formula & space group & case & theory & computed E$_g$ [eV] \\
\hline
Pd$_2$TeSe$_3$ & P2$_1$ & free-standing 2D crystal, 2-layer & HSEsol & 1.22 \\